Simulation summary

α-cristobalite SiO2(101) with 4.9 single silanols per nm², reaction O-AlMeCl* + H2O2 → O-AlCl(OMe)* + H2O (oxidant's insertion; following O-H* + AlMe2Cl → O-AlMeCl* + CH4; the grafted Al is bonded to one O and one OH of the surface), 1.63 nm² cell by r2SCAN+rVV10 -> reaction-induced change in the cell's outward surface dipole, with any gaseous byproduct removed, relative to the surface before the step -0.07 e Å
F-covered Si0.5Ge0.5(100) surface (2×1, 1 F on each dimer atom), etch step H(g) → H (on the site's neighbour Si), with the surface's Si-Si parted (the first reaction of H• near the Ge-Si back bond of (*Ge)(*Si)(*SiF)GeF), near the site: one Si that starts bonded to Si at 2.34, Si at 2.37, Si at 2.37 and Ge at 2.40 Å, 1.22 nm² cell by r2SCAN+rVV10 (remark: one random arrangement of the alloy) -> change Δp in the outward component of the cell's electric dipole moment from the starting surface to the final state with products adsorbed -0.05 e Å
clean anatase TiO2(101), reaction SiH3(NiPr2) → SiH3* + NiPr2* (dissociative adsorption), 1.16 nm² cell by r2SCAN+rVV10 -> surface-normal dipole change per cell (outward positive), from the surface before the step to the adsorbed products 0.50 e Å